## InGaZnO₄ quenched into the amorphous state at 3 K ps⁻¹, In atom (with a share of the trapped electrons; neighbours O at 2.08, 2.26, 2.27 and 2.49 Å; nearest metal Ga at 2.61 Å; 1.78 Å from the defect) at an O vacancy (charge 0; the missing O was bonded to 1 In, 1 Ga and 1 Zn; nearest metals Ga at 1.5 Å, Zn at 1.8 Å, In at 1.8 Å, In at 3.4 Å and Zn at 3.4 Å)
r2SCAN ΔSCF results
remark: not checked against measurements; a learned potential made the glass
EB(In 3d) − ⟨EB(In 3d, defect-free film)⟩: -0.15 eV